At the r²SCAN level, an O atom (bonded to 1 In, 1 Ga and 1 Zn; to 1 In, 1 Ga and 2 Zn without the defect; 3.38 Å from the defect) at interstitial H (charge +1; as a hydroxyl; nearest metals Zn at 2.4 Å, Zn at 2.4 Å, Zn at 2.7 Å, In at 2.8 Å and Ga at 2.9 Å) in InGaZnO4 (amorphous, low density, 5.24 g/cm³) (remark: not checked against measurements; a learned potential made the glass; includes a lasting rearrangement of the glass; without the cell's charged background, about 0.2 eV higher per unit of positive charge; with the core hole its sign may differ) shows an initial-state O 1s binding-energy shift (relative to its element's mean in the defect-free film) of 0.04 eV and an initial-state O 1s binding-energy shift (relative to the same atom without the defect) of -0.05 eV. At the r²SCAN level, an O atom (bonded to 1 Ga and 3 Zn; 3.28 Å from the defect) at interstitial H (charge -1; as a hydroxyl; nearest metals Zn at 2.3 Å, Zn at 2.4 Å, Ga at 2.6 Å, Zn at 2.9 Å and Ga at 2.9 Å) in amorphous Ga-Zn oxide (Ga:Zn = 1:1) (remark: not checked against measurements; a learned potential made the glass; metals trap two of the electrons; includes a lasting rearrangement of the glass; without the cell's charged background, about 0.2 eV higher per unit of positive charge; with the core hole its sign may differ) shows an initial-state O 1s binding-energy shift (relative to its element's mean in the defect-free film) of 0.27 eV and an initial-state O 1s binding-energy shift (relative to the same atom without the defect) of 0.02 eV. According to r²SCAN, an O atom (bonded to 3 Ga; 3.97 Å from the defect) at an O vacancy holding two H (charge +2; as one H on metal and a hydroxyl; the missing O was bonded to 2 Ga; nearest metals Ga at 1.8 Å, Ga at 2.0 Å, Ga at 2.7 Å, In at 3.3 Å and In at 3.5 Å) in a-In-Ga-O (cation ratio In:Ga = 1:2) (remark: not checked against measurements; a learned potential made the glass; without the cell's charged background, about 0.2 eV higher per unit of positive charge; with the core hole its sign may differ) has an initial-state O 1s binding-energy shift (relative to its element's mean in the defect-free film) of 0.42 eV and an initial-state O 1s binding-energy shift (relative to the same atom without the defect) of 0.25 eV. At the r²SCAN level, an O atom (bonded to 3 In and 1 Ga; 2.78 Å from the defect) at an O vacancy holding one H (charge +1; as H on metal; the missing O was bonded to 2 In and 1 Ga; nearest metals Ga at 1.9 Å, In at 2.1 Å, In at 2.4 Å, Ga at 3.0 Å and In at 3.1 Å) in amorphous In-Ga oxide (In:Ga = 2:1) (remark: not checked against measurements; a learned potential made the glass; without the cell's charged background, about 0.2 eV higher per unit of positive charge; with the core hole its sign may differ) shows an initial-state O 1s binding-energy shift (relative to its element's mean in the defect-free film) of 0.90 eV and an initial-state O 1s binding-energy shift (relative to the same atom without the defect) of 0.27 eV.